compound	case	method	remark	result
Ru in place of one Si atom 1.9 Å below the Si-terminated TaSi2(10-12) surface	-	RPBE on rescaled rev-vdW-DF2 geometries	the same calculation in rev-vdW-DF2 missed its lab check on pure metals	formation energy of substitutional Ru on the Si site (referenced to the elemental solids) 1.07 eV; E_seg (vs. equivalent site 4.2 Å deep, negative when this site is preferred) -0.49 eV
O in place of one Si atom 5.0 Å below the Ni/Si-terminated NiSi(010) surface	axes b < a < c, O relaxes off the site	BEEF-vdW on rescaled rev-vdW-DF2 geometries	the same calculation in rev-vdW-DF2 missed its lab check on pure metals	E_sub (O from H₂O(g) − H₂(g), Si to Si(s)) 2.99 eV